Compound	Symmetry	Case	Functional	Remark	Result
additional Ga atom in phosphosilicate glass (PSG) containing one P atom for every eight Si atoms	-	charge 0 e, most stable site in each amorphous cell, cell-averaged	PBEsol on r²SCAN geometries	not checked against measurements; the glass is a bond-switching model	E$_{sol}$ vs. bulk Ga 2.28 eV; solution energy with a gas-phase Ga atom as reference -0.78 eV
Si$_{4}$O$_{5}$N$_{2}$ glass	-	one triplet O2 molecule, most stable site in a single supercell, center 2.97 Å from the nearest unperturbed host atom, shortest guest–host distance d(O–O) = 2.94 Å	PBE0-D3(BJ) on r²SCAN+rVV10 geometries	not checked against measurements; a learned potential made the glass; the search can miss sites where the gas takes an electron or reacts	energy of solution from the gas phase (negative if energetically favourable) -0.23 eV
Al$_{2}$O$_{3}$ glass	-	one H2 molecule, energetically preferred site in one glass model, centered 2.61 Å from the nearest atom of the unperturbed network, closest approach H–O at 2.32 Å	r²SCAN on r²SCAN+rVV10 geometries	not checked against measurements; a learned potential made the glass	energy of solution from the gas phase (negative if energetically favourable) 0.13 eV
low-density non-crystalline SiO$_{2}$	-	one HCl molecule, energetically preferred site in one glass model, centered 3.21 Å from the nearest atom of the unperturbed network, closest approach H–O at 1.95 Å	r²SCAN+rVV10	not checked against measurements; the glass is a bond-switching model	energy of solution from the gas phase (negative if energetically favourable) -0.40 eV; zero-point energy (ZPE) contribution to the energy of solution 0.05 eV
single interstitial Cu atom in a-MgSiO$_{3}$	-	q = -1, midgap Fermi level, mean over the most stable site in each supercell	r²SCAN+rVV10 on r²SCAN geometries	not checked against measurements; a learned potential made the glass	E$_{sol}$ vs. bulk Cu 3.19 eV; solution energy with a gas-phase Cu atom as reference -0.94 eV
WSi2	I4/mmm	interstitial Sn	r2SCAN	not checked against measurements; may not be converged with the cell's size; a lower, disordered structure isn't counted; it pushes an atom of Si off its site	impurity formation energy of Sn with μ_Sn = E$_{bulk}$(Sn) 8.68 eV
Pd	Fm$\bar{3}$m	O$_\text{i}$, energetically favored site, oxygen surrounded by 4 Pd, supplied by H$_{2}$O decomposition giving off H$_{2}$	r2SCAN	this method missed its lab check on heats of solution; run without spin, though r2SCAN would give the crystal moments	solution energy without ZPE correction 3.02 eV; ZPE-corrected solution energy 2.81 eV
CuAl2	I4/mcm	O trapped at a vacancy of Cu, O next to 4 Al, including the vacancy's formation, O taken from O2 gas, removed Cu referred to the pure element	r²SCAN+rVV10 on rescaled r²SCAN geometries	not checked against measurements	solution energy without ZPE correction -3.07 eV; heat of solution with the ZPE correction calculated in r2SCAN -3.05 eV
Si$_{2}$N$_{2}$O glass	-	one N2 molecule, energetically preferred site in one glass model, centered 2.48 Å from the nearest atom of the unperturbed network, closest approach N–O at 2.48 Å	rev-vdW-DF2 on r²SCAN+rVV10 geometries	not checked against measurements; a learned potential made the glass; for the intact gas, which may also react with the glass	energy of solution from the gas phase (negative if energetically favourable) 0.70 eV
Al$_{3}$Sc	Pm$\bar{3}$m	N$_\text{i}$, most stable position, N coordination: 4 Al + 2 Sc, N source: N$_{2}$(g)	r²SCAN+rVV10 on rescaled r²SCAN geometries	not checked against measurements	solution energy without ZPE correction -0.77 eV; heat of solution with the ZPE correction calculated in r2SCAN -0.76 eV
Nb2N	P-31m	interstitial Cu	RPBE on r²SCAN geometries	not checked against measurements	impurity formation energy of Cu with μ_Cu = E$_{bulk}$(Cu) 4.14 eV
Si$_{27}$C$_{18}$O$_{45}$H$_{54}$ model of organosilicate glass (SiCOH) with a methyl-to-silicon ratio of 2:3	-	one Cl2 molecule, energetically preferred site in one glass model, centered 2.87 Å from the nearest atom of the unperturbed network, closest approach Cl–O at 2.72 Å	r²SCAN+rVV10	not checked against measurements; the glass is a bond-switching model; for the intact gas, which may also react with the glass	energy of solution from the gas phase (negative if energetically favourable) -0.45 eV; zero-point energy (ZPE) contribution to the energy of solution 0.02 eV
TiAl$_{3}$	I4/mmm	In$_\text{Ti}$	optB86b-vdW on r²SCAN geometries	not checked against measurements	defect formation energy of dissolved In, chemical potentials fixed by bulk In and bulk Ti 3.00 eV
TaC	Fm$\bar{3}$m	Ti$_\text{Ta}$, chemical potentials bounded by the elemental phases or spontaneous vacancy formation, competing compounds not considered	RPBE on r²SCAN geometries	not checked against measurements	solution energy of Ti under Ta-rich conditions, relative to bulk Ti -1.82 eV; solution energy of Ti under C-rich conditions, relative to bulk Ti -2.23 eV
TaN	P$\bar{6}$m2	B bound to the N vacancy, B neighboring 6 Ta, incl. N vacancy formation, μ_B from B$_{2}$H$_{6}$ with H$_{2}$ as product, μ_N from pure N	r2SCAN	not checked against measurements	solution energy without ZPE correction 3.12 eV; ZPE-corrected solution energy 2.81 eV
amorphous SiBCN network in which 8% of the atoms are hydrogen (simulation cell Si$_{28}$B$_{24}$N$_{54}$C$_{8}$H$_{10}$)	-	one CH4 molecule, most stable site in a single supercell, center 2.42 Å from the nearest unperturbed host atom, shortest guest–host distance d(H–H) = 2.20 Å	rev-vdW-DF2 on r²SCAN+rVV10 geometries	not checked against measurements; the glass is a bond-switching model; for the intact gas, which may also react with the glass	energy of solution from the gas phase (negative if energetically favourable) -0.39 eV
CoSi	P2$_{1}$3	O bound to the Si vacancy, O coordinated by 1 Si and 3 Co, vacancy formation energy included, O from H$_{2}$O releasing H$_{2}$, removed Si referenced to elemental Si	r2SCAN	not checked against measurements	solution energy without ZPE correction 4.37 eV; ZPE-corrected solution energy 4.15 eV
amorphous Ta2O5	-	one Ar atom, at one cell's lowest site, centred 2.35 Å from the nearest atom of the undisturbed glass, closest contact Ar to O 2.63 Å	r²SCAN+rVV10	not checked against measurements; a learned potential made the glass	energy of solution from the gas phase (negative if energetically favourable) 0.64 eV; zero-point energy (ZPE) contribution to the energy of solution 0.03 eV
an extra In atom in amorphous Al3O3N	-	charge 0, mean over cells' lowest sites	HSE06 on r²SCAN geometries	not checked against measurements; a learned potential made the glass; charge or spin leaves the guest in some cells; an electronic state is unsure	solution energy with a gas-phase In atom as reference 1.47 eV
single interstitial Al atom in a-Al$_{3}$O$_{3}$N	-	q = +3, midgap Fermi level, mean over the most stable site in each supercell	DD-PBE0 on r²SCAN geometries	not checked against measurements; a learned potential made the glass; the glass settled further in some cells	solution energy with a gas-phase Al atom as reference -4.96 eV
single interstitial Rh atom in a-SiO$_{2}$	-	q = +1, midgap Fermi level, mean over the most stable site in each supercell	r²SCAN+rVV10 on r²SCAN geometries	not checked against measurements; a learned potential made the glass	E$_{sol}$ vs. bulk Rh 3.58 eV; solution energy with a gas-phase Rh atom as reference -2.20 eV
Ti$_{2}$AlN	P6$_{3}$/mmc	W$_\text{Al}$	r2SCAN	not checked against measurements	defect formation energy of dissolved W, chemical potentials fixed by bulk W and bulk Al 1.56 eV
single interstitial La atom in a-Si$_{3}$N$_{4}$	-	q = +3, midgap Fermi level, mean over the most stable site in each supercell	PBEsol on r²SCAN geometries	not checked against measurements; a learned potential made the glass; the guest binds to a flaw of the glass in some cells	E$_{sol}$ vs. bulk La -0.75 eV; solution energy with a gas-phase La atom as reference -5.50 eV
WN	Pm$\bar{3}$m	Ni$_\text{W}$, chemical potentials bounded by the elemental phases or spontaneous vacancy formation, competing compounds not considered	PBEsol on r²SCAN geometries	not checked against measurements	solution energy of Ni under W-rich conditions, relative to bulk Ni 2.58 eV; solution energy of Ni under N-rich conditions, relative to bulk Ni 1.48 eV